rhombohedral AlInMgO₄ (R3m, #160), under uniaxial strain of -1% in the [11̄00] direction | GGA-PBEsol | cell volume per atom 11.2 Å³/atom
GeSi3O8 (Cmmm), +1.6% biaxial strain in the (001) plane | PET-OMAD-S+D3(BJ) (machine-learned potential) | cell volume per atom 8.3 Å³/atom
cubic TaFePb₂O₆ (Fm3̄m, #225), under uniaxial strain of +3% in the [111] direction | r²SCAN (remark: not the ground state) | cell volume per atom 13.0 Å³/atom
zinc-blende Si₀.₅Ge₀.₅ | GFN1-xTB (tight binding) | cell volume per atom 23.1 Å³/atom